DFT-PBEsol predicts that the (11-20) WC-type niobium nitride surface (#187) (8.8 Å film) has a near-Fermi-level density of states (DOS, window half-width ≈ 0.2 eV) of 0.547 states/eV per atom.

DFT-r2SCAN gives Al substituting for Zn in CsCl-type LaZn (Pm-3m) (1 in 16) (remark: doubtful: it includes the strain energy of another functional's geometry) a ΔE_sub of -0.09 eV.

DFT-PBEsol predicts that the (001) tetragonal Ti2NbN3 surface (#139) (6.4 Å film) has a vacuum work function of 3.14 eV.

DFT-PBEsol gives the (100) monoclinic silica surface (#4) (13.1 Å film) a conduction band minimum below the vacuum level of 4.75 eV. As measured, SiO2 (amorphous) has an electron affinity of 0.9 eV (298 K).

DFT-PBEsol predicts that the (100) surface of WMoN2 (Imm2) (8.5 Å film) has an average nearest-neighbor distance of 2.109 Å, a slab thickness d between the centres of the outermost atoms of 6.990 Å and a shortest interatomic distance d_min of 2.061 Å.

DFT-PBE predicts that Zn substituting for In (site 1 of 2) in In2GaSb3 (P3m1) (1 in 8) (remark: doubtful: the cell isn't fully relaxed) has a near-Fermi-level density of states (DOS, window half-width ≈ 0.4 eV) of 0.166 states/eV per atom.

MACE-MPA-0 (machine-learned potential) gives tetragonal LiCd (#123) (remark: doubtful) a Voigt–Reuss–Hill shear modulus of 16.44 GPa, a Young's modulus (Voigt–Reuss–Hill average) of 40.64 GPa and a Poisson's ratio (Voigt–Reuss–Hill average) of 0.236.

DFT-PBEsol predicts that the (100) monoclinic ordered In0.8Al0.2P0.4As0.6 surface (#5) (9.4 Å film) has a surface formation energy of 0.84 J/m^2.